When W2TaS4Te2 in P3m1 is calculated with LDA, the density of states N(E) averaged over approximately E_F ± 0.2 eV is 0.350 states/eV per atom.